1. bare TiC(100), reaction Ru(tmm)(CO)3 → C7H5O3Ru* + H* (by C-H scission; Ru(tmm)(CO)3 = tricarbonyl(trimethylenemethane)ruthenium), 1.21 nm² cell, gas at 10 Pa: transition-state theory on optB88-vdW//r2SCAN+rVV10 (remark: r2SCAN+rVV10 missed its lab check on sticking probabilities; a lower, reacted state exists; the product can fall back, so it assumes a further step that takes 1 s; with estimated vibrations) log10 of the net rate per site in s⁻¹ at 150 °C, for this reaction in the absence of competing ones -17.2, log10 of the net rate per site in s⁻¹ at 250 °C, for this reaction in the absence of competing ones -16.6, log10 of the net rate per site in s⁻¹ at 350 °C, for this reaction in the absence of competing ones -16.6, log10 of the net rate per site in s⁻¹ at 450 °C, for this reaction in the absence of competing ones -16.6
2. OH-terminated a-MoO₃ (4.1 OH/nm²) as a model for molybdenum native oxide, tricarbonyl(trimethylenemethane)ruthenium adsorbed on a full inhibitor layer of aniline (bound by aniline + OH* → C6H6N* + H2O; 2.7 per nm²), less one molecule per cell,, 1.46 nm² cell: r2SCAN+rVV10 (remark: one patch of a glass that a learned potential made) minimum O(molecule)–H(surface) distance 1.98 Å, z-position of the precursor Ru relative to the top heavy atom of the undisturbed layer -1.8 Å, net Bader charge of the adsorbed molecule 0.02 e
3. Si₀.₅Ge₀.₅(100) with OH on each dimer's Si and H on its Ge, on alternate sides of the row, reaction MoO2Cl2 → MoOCl2(H)* + O* (in which the surface's Si-Ge bond parts, with what it took from the surface in brackets, with further changes of bonds), 1.22 nm² cell, gas at 10 Pa: transition-state theory on HSE06-D3(BJ)//r2SCAN+rVV10 (remark: r2SCAN+rVV10 missed its lab check on sticking probabilities; a lower, reacted state exists; one random arrangement of the alloy; with estimated vibrations) lg(k/s⁻¹) for the reaction starting from the adsorbed state, 250 °C 2.1
4. amorphous HfO₂ surface with an OH density of 6.7 nm⁻², reaction HfCl4 → HfCl3* + Cl* at a full inhibitor layer of dichlorodimethylsilane (bound by SiMe2Cl2 + H* → SiC2H6Cl* + HCl; 3.3 per nm²), 1.19 nm² cell: HSE06-D3(BJ)//r2SCAN+rVV10 (remark: not checked against measurements; one patch of a glass that a learned potential made) ΔE_r for forming the adsorbed products from the non-interacting reactants 0.32 eV
5. clean Ru(0001), RuO4 adsorbed on a full inhibitor layer of (dimethylamino)dimethyl(octyl)silane (bound by SiMe2(nOct)(NMe2) → SiC12H28N* + ½ H2; 1.9 per nm²), less one molecule per cell,, 1.57 nm² cell: optB88-vdW//r2SCAN+rVV10 (remark: not checked against measurements; the reference layer relaxed to a lower form) adsorption energy for molecular (undissociated) adsorption, negative if favourable -3.70 eV
6. bare W(110), (cyclopentadienyl)trimethoxohafnium adsorbed on a full inhibitor layer of aniline (bound by aniline → C6H6N* + ½ H2; 2.7 per nm²), less one molecule per cell,, 1.48 nm² cell: transition-state theory on r2SCAN+rVV10 (remark: not checked against measurements; with estimated vibrations) Arrhenius parameter E_a of molecular desorption at 250 °C 1.26 eV, log10(ν_des / s⁻¹) for desorption of the intact molecule at 250 °C 24.4, log10 of the molecular desorption rate constant in s⁻¹ at 150 °C 9.3, log10 of the molecular desorption rate constant in s⁻¹ at 250 °C 12.2
7. clean TiN(100), reaction [C6H6N]* + TiI4 → I* + [C6H6N]TiI3* at a full inhibitor layer of aniline (bound by aniline → C6H6N* + ½ H2; 4.5 per nm²), less one molecule per cell,, 1.78 nm² cell, gas at 10 Pa: transition-state theory on optB88-vdW//r2SCAN+rVV10 (remark: not checked against measurements; with estimated vibrations) lg(k/s⁻¹) for the reaction starting from the adsorbed state, 400 °C 6.2
8. amorphous SiO₂ (4.1 OH per nm²) after chemisorption of Mo(PhEt)2 as O-Mo(PhEt)(PhEt·H)* at O-H* sites, with no ligand released, reaction Mo(PhEt)(PhEt·H)* + H2 → MoH(PhEt)(PhEt·H)* + H* (with that H on an atom that held the fragment, and then MoC16H22 leaves to the gas), 1.45 nm² cell, gas at 10 Pa: transition-state theory on optB88-vdW//r2SCAN+rVV10 (remark: not checked against measurements; a lower path may exist; an approximate top, which may be no true saddle; one patch of a glass that a learned potential made; the precursor's own reaction is doubtful; the saddle covers only part of the step; the slab has a lower form) k_B T² d ln k/dT for the reaction from the adsorbed state at 250 °C 0.96 eV, lg(k/s⁻¹) for the reaction starting from the adsorbed state, 250 °C 1.9, common logarithm of the rate coefficient for the reverse process (per second) at 250 °C 6.2, log10 of the reaction probability per surface collision at 250 °C -12.1